Q: What does r2SCAN give for DyMnSi (Pnma)?
A: The bare plasma frequency ωpl is 1.89 eV, the root-mean-square Fermi velocity is 1.85 ×10⁵ m/s, the figure of merit ρ0λ is 27.6 ×10⁻¹⁶ Ω m², the minimum plasma frequency is 1.58 eV, the max. plasma freq. is 2.20 eV and the product of bulk resistivity and mean free path (ρ0λ) along the optimal axis is 20.4 ×10⁻¹⁶ Ω m².

Q: What does r2SCAN+rVV10 give for trigonal CePuPBr2 (No. 156)?
A: The bare plasma frequency ωpl is 1.46 eV, the root-mean-square Fermi velocity is 2.40 ×10⁵ m/s, the figure of merit ρ0λ is 64.0 ×10⁻¹⁶ Ω m², the minimum plasma frequency is 0.30 eV, the max. plasma freq. is 1.78 eV and the product of bulk resistivity and mean free path (ρ0λ) along the optimal axis is 43.3 ×10⁻¹⁶ Ω m².

Q: What does r2SCAN give for ScZr3Ru4 (R-3m)?
A: The bare plasma frequency ωpl is 5.20 eV, the root-mean-square Fermi velocity is 8.23 ×10⁵ m/s, the figure of merit ρ0λ is 15.8 ×10⁻¹⁶ Ω m², the minimum plasma frequency is 5.19 eV, the max. plasma freq. is 5.21 eV and the product of bulk resistivity and mean free path (ρ0λ) along the optimal axis is 15.7 ×10⁻¹⁶ Ω m².

Q: What does r2SCAN give for orthorhombic AgAu5 (No. 38)?
A: The bare plasma frequency ωpl is 7.95 eV, the root-mean-square Fermi velocity is 12.9 ×10⁵ m/s, the figure of merit ρ0λ is 10.2 ×10⁻¹⁶ Ω m², the minimum plasma frequency is 7.79 eV, the max. plasma freq. is 8.12 eV and the product of bulk resistivity and mean free path (ρ0λ) along the optimal axis is 9.93 ×10⁻¹⁶ Ω m².

Task: estimate the r2SCAN result for tetragonal EuCo2Si2 (No. 139).
Answer: bare plasma frequency ωpl 3.55 eV, root-mean-square Fermi velocity 3.38 ×10⁵ m/s, figure of merit ρ0λ 14.6 ×10⁻¹⁶ Ω m², minimum plasma frequency 3.05 eV, max. plasma freq. 4.39 eV and product of bulk resistivity and mean free path (ρ0λ) along the optimal axis 10.4 ×10⁻¹⁶ Ω m²

Q: What does r2SCAN give for cubic Y4AlSe3 (No. 221)?
A: The bare plasma frequency ωpl is 3.30 eV, the root-mean-square Fermi velocity is 6.09 ×10⁵ m/s and the figure of merit ρ0λ is 30.3 ×10⁻¹⁶ Ω m².

Task: estimate the r2SCAN result for Hf11Ga10 (I4/mmm).
Answer: bare plasma frequency ωpl 1.35 eV, root-mean-square Fermi velocity 1.68 ×10⁵ m/s, figure of merit ρ0λ 49.8 ×10⁻¹⁶ Ω m², minimum plasma frequency 1.21 eV, max. plasma freq. 1.58 eV and product of bulk resistivity and mean free path (ρ0λ) along the optimal axis 35.7 ×10⁻¹⁶ Ω m²

Task: estimate the r2SCAN result for tetragonal Mg2CuAg (No. 123).
Answer: bare plasma frequency ωpl 8.38 eV, root-mean-square Fermi velocity 12.6 ×10⁵ m/s, figure of merit ρ0λ 9.14 ×10⁻¹⁶ Ω m², minimum plasma frequency 8.15 eV, max. plasma freq. 8.50 eV and product of bulk resistivity and mean free path (ρ0λ) along the optimal axis 8.94 ×10⁻¹⁶ Ω m²

Q: What does r2SCAN give for LaRhBi (Pnma)?
A: The bare plasma frequency ωpl is 2.91 eV, the root-mean-square Fermi velocity is 2.94 ×10⁵ m/s, the figure of merit ρ0λ is 18.5 ×10⁻¹⁶ Ω m², the minimum plasma frequency is 2.70 eV, the max. plasma freq. is 3.10 eV and the product of bulk resistivity and mean free path (ρ0λ) along the optimal axis is 15.8 ×10⁻¹⁶ Ω m².

Task: estimate the r2SCAN result for tetragonal Ca4Pd3Au (No. 123).
Answer: bare plasma frequency ωpl 4.61 eV, root-mean-square Fermi velocity 8.05 ×10⁵ m/s, figure of merit ρ0λ 19.8 ×10⁻¹⁶ Ω m², minimum plasma frequency 4.59 eV, max. plasma freq. 4.63 eV and product of bulk resistivity and mean free path (ρ0λ) along the optimal axis 19.4 ×10⁻¹⁶ Ω m²

Q: What does r2SCAN give for tetragonal CoPt4Be (No. 123)?
A: The bare plasma frequency ωpl is 6.80 eV, the root-mean-square Fermi velocity is 6.38 ×10⁵ m/s, the figure of merit ρ0λ is 7.59 ×10⁻¹⁶ Ω m², the minimum plasma frequency is 5.12 eV, the max. plasma freq. is 7.51 eV and the product of bulk resistivity and mean free path (ρ0λ) along the optimal axis is 6.36 ×10⁻¹⁶ Ω m².

Task: estimate the r2SCAN result for monoclinic La2AlSn2 (No. 12).
Answer: bare plasma frequency ωpl 1.67 eV, root-mean-square Fermi velocity 3.46 ×10⁵ m/s, figure of merit ρ0λ 64.8 ×10⁻¹⁶ Ω m², minimum plasma frequency 1.34 eV, max. plasma freq. 1.92 eV and product of bulk resistivity and mean free path (ρ0λ) along the optimal axis 51.5 ×10⁻¹⁶ Ω m²

Task: estimate the r2SCAN+rVV10 result for monoclinic Ba4As (No. 8).
Answer: bare plasma frequency ωpl 1.03 eV, root-mean-square Fermi velocity 2.34 ×10⁵ m/s, figure of merit ρ0λ 117 ×10⁻¹⁶ Ω m², minimum plasma frequency 0.94 eV, max. plasma freq. 1.13 eV and product of bulk resistivity and mean free path (ρ0λ) along the optimal axis 98.3 ×10⁻¹⁶ Ω m²

Q: What does r2SCAN give for tetragonal Pd15In4Bi (No. 123)?
A: The bare plasma frequency ωpl is 3.40 eV, the root-mean-square Fermi velocity is 3.30 ×10⁵ m/s, the figure of merit ρ0λ is 17.3 ×10⁻¹⁶ Ω m², the minimum plasma frequency is 2.79 eV, the max. plasma freq. is 3.67 eV and the product of bulk resistivity and mean free path (ρ0λ) along the optimal axis is 15.0 ×10⁻¹⁶ Ω m².

Task: estimate the r2SCAN result for hexagonal V4AuC3 (No. 194).
Answer: bare plasma frequency ωpl 2.91 eV, root-mean-square Fermi velocity 2.38 ×10⁵ m/s, figure of merit ρ0λ 15.7 ×10⁻¹⁶ Ω m², minimum plasma frequency 2.14 eV, max. plasma freq. 3.23 eV and product of bulk resistivity and mean free path (ρ0λ) along the optimal axis 13.0 ×10⁻¹⁶ Ω m²

Task: estimate the r2SCAN result for tetragonal HfTaAl2 (No. 123).
Answer: bare plasma frequency ωpl 6.00 eV, root-mean-square Fermi velocity 6.93 ×10⁵ m/s, figure of merit ρ0λ 9.81 ×10⁻¹⁶ Ω m², minimum plasma frequency 5.94 eV, max. plasma freq. 6.04 eV and product of bulk resistivity and mean free path (ρ0λ) along the optimal axis 9.45 ×10⁻¹⁶ Ω m²